At the r2SCAN level, TiB4 (Immm) shows a rigidity modulus of 197 GPa and a Young's modulus (Y) of 459 GPa.
At the r2SCAN level, Mg3Sb2Se6 (C2/m, No. 12) shows a rigidity modulus of 27 GPa and a Young's modulus (Y) of 66 GPa.